Calculated properties

We ran HSE03 on the RhZn2Al6(10-10) surface (space group P-62m, No. 189) (d_slab = 18.4 Å) and found that its vacuum work function is 4.50 eV.
When the Zr3RhN(110) surface (space group Cmcm, No. 63) (d_slab = 6.2 Å) is calculated with PBEsol, the vacuum work function is 3.07 eV.
We ran BLYP on the (010) surface of Sr2IrGe (space group Amm2) (11.8 Å film) and found that its vacuum work function is 2.75 eV.
We ran HSE06 on the (110) surface of TaRuCoGa (space group F-43m) (6.4 Å film) (remark: doubtful) and found that its vacuum work function is 4.48 eV.
When the Pt4Cu3Sn(100) surface (space group I4/mmm, No. 139) (d_slab = 8.0 Å) is calculated with PBEsol, the vacuum work function is 5.03 eV.
We ran HSE06 on the ZrOsAs(10-10) surface (space group P-62m, No. 189) (d_slab = 5.7 Å) and found that its vacuum work function is 3.92 eV.
We ran rev-vdW-DF2 on the Mg4ZnSn3(110) surface (space group P4/mmm, No. 123) (d_slab = 6.8 Å) and found that its vacuum work function is 4.15 eV.
We ran PBEsol on the Ru2CoNi2Al5(110) surface (space group P4/mmm, No. 123) (d_slab = 4.2 Å) and found that its vacuum work function is 4.85 eV.
When the (100) surface of Sr2As (space group I4/mmm) (7.1 Å film) is calculated with optB88-vdW, the vacuum work function is 2.68 eV.
When a (010) film of BaSr2Ga2Si2 (about 12 Å thick (on the ordered crystal's own axes), with La for the outermost Ba) is calculated with HSE06, the vacuum work function is 3.56 eV.
When a neutral Se-on-Sb antisite (6-fold site) in a sheet of BiSb2GaSe6 (20-atom cell) is calculated with LDA (remark: doubtful), the vacuum work function is 5.68 eV.
We ran r2SCAN on the NbNiCuAl(110) surface (space group F-43m, No. 216) (d_slab = 4.2 Å) and found that its vacuum work function is 4.49 eV.
We ran r2SCAN on the CoNi5(101) surface (space group P4/mmm, No. 123) (d_slab = 11.9 Å) and found that its vacuum work function is 4.46 eV.
When the CaPdAuGa2(100) surface (space group P4/nmm, No. 129) (d_slab = 4.2 Å) is calculated with PBEsol, the vacuum work function is 3.67 eV.
We ran HSEsol on the (010) surface of TeSe (space group P212121) (13.1 Å film) (remark: doubtful: this k-mesh is coarse for a metal) and found that its vacuum work function is 5.19 eV.
We ran HSE06 on the MgPt2Al(100) surface (space group I4/mmm, No. 139) (d_slab = 6.1 Å) and found that its vacuum work function is 4.33 eV.